- Ta<sub>2</sub>Si<sub>3</sub>C<sub>5</sub> (P3m1, No. 156), uniaxially strained by -2.25% along [0001]: MS-B86bl mean density of states in a window of roughly ±0.2 eV centred on E<sub>F</sub> 0.275 states/eV per atom, strain energy 6.735 meV atom⁻¹, uniaxial tensile stress (negative in compression) -8.021 GPa
- beta-NbH: RPA@r2SCAN E<sub>f</sub> -0.23 eV/atom